We ran r2SCAN meta-GGA on Ba2CmSbO6 (R-3) and found that its E_form is -2.83 eV/atom.
When ZrLuF7 (P21) is calculated with r2SCAN meta-GGA, the E_form is -4.18 eV/atom.
We ran r2SCAN meta-GGA on Al2Zn12Mg5 (C2/m) and found that its E_form is -0.02 eV/atom.
When PuSrRb2O6 (Fm-3m) is calculated with r2SCAN meta-GGA, the E_form is -2.32 eV/atom.
We ran r2SCAN meta-GGA on SnSrF4 (P4/mmm) and found that its E_form is -3.25 eV/atom.
We ran r2SCAN meta-GGA on Ni2Zr4H9 (P-1) and found that its E_form is -0.51 eV/atom.
When Ga5Ir6Ti (Immm) is calculated with r2SCAN meta-GGA, the E_form is -0.57 eV/atom.
We ran r2SCAN meta-GGA on CrThO10I2 (P212121) and found that its E_form is -1.57 eV/atom.
When TaLaB4 (P6/mmm) is calculated with r2SCAN meta-GGA, the E_form is -0.63 eV/atom.
We ran r2SCAN meta-GGA on Ta2PbLi2O7 (I4/mmm) and found that its E_form is -2.65 eV/atom.
We ran r²SCAN+rVV10 on InScMgCl6 (P-31c) and found that its E_form is -2.07 eV/atom.
We ran r2SCAN meta-GGA on Al2Au4Cu3 (C2/m) and found that its E_form is -0.21 eV/atom.
We ran r2SCAN meta-GGA on InPd7Ge2 (I4/mmm) and found that its E_form is -0.51 eV/atom.
We ran r2SCAN meta-GGA on ZnBa2O3 (C2/c) and found that its E_form is -2.41 eV/atom.
We ran r²SCAN+rVV10 on SnGa2I6 (R3) and found that its E_form is -0.53 eV/atom.
We ran r²SCAN+rVV10 on NaI·H2O (Pmma) and found that its E_form is -1.23 eV/atom.
We ran r²SCAN+rVV10 on PmNdK2S4 (P2/m) and found that its E_form is -2.16 eV/atom.
We ran r2SCAN meta-GGA on AlRh2Sc (P4/mmm) and found that its E_form is -1.14 eV/atom.
When NbTiC (R-3m) is calculated with r2SCAN meta-GGA, the E_form is -0.63 eV/atom.
We ran r2SCAN meta-GGA on CaRu2Ga3 (Cmcm) and found that its E_form is -0.43 eV/atom.
We ran r²SCAN+rVV10 on KCe3S6 (P21/m) and found that its E_form is -2.08 eV/atom.
We ran r2SCAN meta-GGA on In2SrGe (P4/mmm) and found that its E_form is -0.30 eV/atom.
When Mn3In4Cl10 (I4/mmm) is calculated with r²SCAN+U+rVV10, the E_form is -1.29 eV/atom.
We ran r2SCAN meta-GGA on Ag8Ba2S7 (Pmn21) and found that its E_form is -0.69 eV/atom.